Computed values

| compound | case | method | remark | base-10 logarithm of the per-bond Eyring rate in s⁻¹ at 80 °C and an etchant concentration of 1 mol L⁻¹ |
|---|---|---|---|---|
| the aqueous oxidation of the Si-Si bond of Si(SiH3)(NH2)(OH)-SiH3 (a cluster model of silicon with nitrogen) by H2O2 | 3 further explicit waters, etchant at 1 mol/L, multistep oxidation | PBE0-D3(BJ)/SMD//B3LYP-D4 | this method missed its lab check; the change with temperature is unreliable | 2.8 |